{"formula": "Ti2Cd", "sg": "I4/mmm, tetragonal", "xc": "r2SCAN", "Drude plasma frequency [eV]": 3.26, "Fermi velocity v_F (rms) [×10⁵ m/s]": 3.55, "electrical resistivity times electron MFP [×10⁻¹⁶ Ω m²]": 19.5, "smallest principal plasma frequency [eV]": 3.08, "Drude plasma energy (maximum over directions) [eV]": 3.35, "resistivity × MFP along the best axis [×10⁻¹⁶ Ω m²]": 16.5}
{"formula": "Sc4MgGa5", "sg": "P4/mmm, tetragonal", "xc": "r2SCAN", "Drude plasma frequency [eV]": 3.91, "Fermi velocity v_F (rms) [×10⁵ m/s]": 4.68, "electrical resistivity times electron MFP [×10⁻¹⁶ Ω m²]": 16.9, "smallest principal plasma frequency [eV]": 2.95, "Drude plasma energy (maximum over directions) [eV]": 4.31, "resistivity × MFP along the best axis [×10⁻¹⁶ Ω m²]": 14.1}
{"formula": "Mg2InN", "sg": "Cmcm", "xc": "r2SCAN", "Drude plasma frequency [eV]": 3.95, "Fermi velocity v_F (rms) [×10⁵ m/s]": 9.82, "electrical resistivity times electron MFP [×10⁻¹⁶ Ω m²]": 33.3, "smallest principal plasma frequency [eV]": 0.45, "Drude plasma energy (maximum over directions) [eV]": 5.09, "resistivity × MFP along the best axis [×10⁻¹⁶ Ω m²]": 20.7}
{"formula": "NiBi4", "sg": "P4/nbm, tetragonal", "xc": "r²SCAN+rVV10", "Drude plasma frequency [eV]": 4.98, "Fermi velocity v_F (rms) [×10⁵ m/s]": 7.43, "electrical resistivity times electron MFP [×10⁻¹⁶ Ω m²]": 16.2, "smallest principal plasma frequency [eV]": 4.79, "Drude plasma energy (maximum over directions) [eV]": 5.07, "resistivity × MFP along the best axis [×10⁻¹⁶ Ω m²]": 15.8}
{"formula": "Sr2SnBiN", "sg": "P4/mmm, tetragonal", "xc": "r²SCAN+rVV10", "Drude plasma frequency [eV]": 3.65, "Fermi velocity v_F (rms) [×10⁵ m/s]": 7.41, "electrical resistivity times electron MFP [×10⁻¹⁶ Ω m²]": 28.4, "smallest principal plasma frequency [eV]": 3.56, "Drude plasma energy (maximum over directions) [eV]": 3.81, "resistivity × MFP along the best axis [×10⁻¹⁶ Ω m²]": 28.1}
{"formula": "SmPtAs", "sg": "P6_3/mmc, hexagonal", "xc": "r2SCAN", "Drude plasma frequency [eV]": 2.64, "Fermi velocity v_F (rms) [×10⁵ m/s]": 4.67, "electrical resistivity times electron MFP [×10⁻¹⁶ Ω m²]": 36.9, "smallest principal plasma frequency [eV]": 2.62, "Drude plasma energy (maximum over directions) [eV]": 2.68, "resistivity × MFP along the best axis [×10⁻¹⁶ Ω m²]": 27.8}
{"formula": "LaY2PuS4", "sg": "P2/m, monoclinic", "xc": "r2SCAN", "Drude plasma frequency [eV]": 2.88, "Fermi velocity v_F (rms) [×10⁵ m/s]": 3.60, "electrical resistivity times electron MFP [×10⁻¹⁶ Ω m²]": 23.9, "smallest principal plasma frequency [eV]": 2.61, "Drude plasma energy (maximum over directions) [eV]": 3.10, "resistivity × MFP along the best axis [×10⁻¹⁶ Ω m²]": 21.0}
{"formula": "Zr2Ga2Al", "sg": "P4/mbm, tetragonal", "xc": "r2SCAN", "Drude plasma frequency [eV]": 2.88, "Fermi velocity v_F (rms) [×10⁵ m/s]": 4.33, "electrical resistivity times electron MFP [×10⁻¹⁶ Ω m²]": 26.1, "smallest principal plasma frequency [eV]": 2.33, "Drude plasma energy (maximum over directions) [eV]": 3.75, "resistivity × MFP along the best axis [×10⁻¹⁶ Ω m²]": 14.7}
{"formula": "Y2GaBi", "sg": "Cmcm, orthorhombic", "xc": "r²SCAN+rVV10", "Drude plasma frequency [eV]": 2.28, "Fermi velocity v_F (rms) [×10⁵ m/s]": 4.15, "electrical resistivity times electron MFP [×10⁻¹⁶ Ω m²]": 41.2, "smallest principal plasma frequency [eV]": 1.37, "Drude plasma energy (maximum over directions) [eV]": 2.65, "resistivity × MFP along the best axis [×10⁻¹⁶ Ω m²]": 31.2}
{"formula": "Sr3Al3Ge2", "sg": "Cmcm, orthorhombic", "xc": "r2SCAN", "Drude plasma frequency [eV]": 2.39, "Fermi velocity v_F (rms) [×10⁵ m/s]": 4.10, "electrical resistivity times electron MFP [×10⁻¹⁶ Ω m²]": 40.2, "smallest principal plasma frequency [eV]": 1.23, "Drude plasma energy (maximum over directions) [eV]": 3.34, "resistivity × MFP along the best axis [×10⁻¹⁶ Ω m²]": 22.4}
{"formula": "La2AgAl7", "sg": "P4mm, tetragonal", "xc": "r2SCAN", "Drude plasma frequency [eV]": 2.41, "Fermi velocity v_F (rms) [×10⁵ m/s]": 4.51, "electrical resistivity times electron MFP [×10⁻¹⁶ Ω m²]": 41.5, "smallest principal plasma frequency [eV]": 1.95, "Drude plasma energy (maximum over directions) [eV]": 2.61, "resistivity × MFP along the best axis [×10⁻¹⁶ Ω m²]": 36.3}
{"formula": "ScHfZrRh", "sg": "P4mm, tetragonal", "xc": "r2SCAN", "Drude plasma frequency [eV]": 3.84, "Fermi velocity v_F (rms) [×10⁵ m/s]": 3.83, "electrical resistivity times electron MFP [×10⁻¹⁶ Ω m²]": 13.5, "smallest principal plasma frequency [eV]": 3.21, "Drude plasma energy (maximum over directions) [eV]": 4.12, "resistivity × MFP along the best axis [×10⁻¹⁶ Ω m²]": 12.1}